A neutral Si vacancy (site 1 of 4) in Ca3LaSi8 [P-4m2] (24-atom cell) was studied in PW91, where its density of states within about 0.4 eV of the Fermi level equals 0.317 states/eV per atom.
Within rev-vdW-DF2, Re substituting for Mo in TiMoS4 [P-6m2] (1 in 4) is found to have a density of states within about 0.4 eV of the Fermi level of 0.244 states/eV per atom.
Within DFT-r2SCAN, a neutral interstitial copper atom (Cuᵢ) in SnGe [P3m1, no. 156] (supercell of 24 atoms) is found to have a density of states within about 0.4 eV of the Fermi level of 0.120 states/eV per atom.
TaWO₄ [Pmmm, no. 47] was studied in DFT-PBEsol, where its density of states within about 0.4 eV of the Fermi level equals 0.415 states/eV per atom.
Within DFT-PBEsol, O substituting for N in θ-TaN [P-6m2] (5.56% O) is found to have a density of states within about 0.4 eV of the Fermi level of 0.072 states/eV per atom.
Within rSCAN, a neutral Cr-on-Co antisite in Co2CrSi [Fm-3m] (32-atom cell) (remark: doubtful) is found to have a density of states within about 0.4 eV of the Fermi level of 0.423 states/eV per atom, a spin polarisation near the Fermi level of 98.74 %, a net spin moment of the cell of 29 μB and a largest spin moment on one atom of 2.042 μB.
A cobalt substitutional on nickel (Co_{Ni}) (12-fold site) in Ni₂Cu₃Al₅ [Cm, no. 8] (25% Co doping) was studied in DFT-r2SCAN, where its density of states within about 0.4 eV of the Fermi level equals 0.311 states/eV per atom.
Within DFT-PBE, a neutral copper-on-sulfur antisite (Cu_{S}) in famatinite (Cu₃SbS₄) (supercell of 32 atoms) is found to have a density of states within about 0.4 eV of the Fermi level of 0.358 states/eV per atom.
Within DFT-r2SCAN, MoHfS4 [P-6m2] is found to have a density of states within about 0.4 eV of the Fermi level of 0.115 states/eV per atom.
GeSi₃ [R3̄, no. 148] was studied in DFT-PBEsol, where its density of states within about 0.4 eV of the Fermi level equals 0.134 states/eV per atom.
Within DFT-PBEsol, a nitrogen substitutional on carbon (N_{C}) (site 2 of 2) in Zr₅Al₂C₃ [C2/m, no. 12] (1 in every 9 substituted) is found to have a density of states within about 0.4 eV of the Fermi level of 0.332 states/eV per atom.
Within rev-vdW-DF2, NbC [I4/mmm, no. 139] is found to have a density of states within about 0.4 eV of the Fermi level of 0.359 states/eV per atom.